When an O atom (bonded to 3 Ga and 1 Zn; to 2 Ga and 1 Zn without the defect; 3.70 Å from the defect) at an O vacancy (charge +2; the missing O was bonded to 2 In, 1 Ga and 1 Zn; nearest metals In at 2.0 Å, Zn at 2.0 Å, In at 2.4 Å, Ga at 2.6 Å and Ga at 3.6 Å) in amorphous In-Ga-Zn oxide (In:Ga:Zn = 2:3:1) is calculated with HSE06 on r2SCAN geometries (remark: such values missed their lab check; a learned potential made the glass), the quadrupole coupling C_Q of ¹⁷O is -4.21 MHz.